Simulation summary

Pd5Si2Y2 [P4/mmm] / DFT-r2SCAN / B0 140 GPa
potassium metasilicate [Cmcm] / DFT-r2SCAN / B0 52 GPa
Ta29AsN50 [Cm] / DFT-r2SCAN / B0 241 GPa
ordered Sn0.125Ge0.75Si0.125 [R3m] / r2SCAN+rVV10 / B0 70 GPa
FNbO12P2Ta2 [P21/c] / r2SCAN+rVV10 / B0 69 GPa
Cd2Pt5U [P4/mmm] / DFT-r2SCAN / B0 176 GPa
Er3Si4Zn4 [C2/m] / DFT-PBEsol / B0 88 GPa
Bi2NiO6 [P321] / r2SCAN+U / B0 136 GPa
Be17Lu2 [R-3m] / DFT-r2SCAN / B0 113 GPa
magnesium aluminate [I41/amd] / DFT-r2SCAN / B0 192 GPa; vs lab value: MgAl2O4 (spinel, Fd-3m): bulk modulus 195 GPa (298 K)
WNi6Ge [P4/mmm] / DFT-r2SCAN / B0 231 GPa
calcium gallate [Fd-3m] / DFT-r2SCAN / B0 166 GPa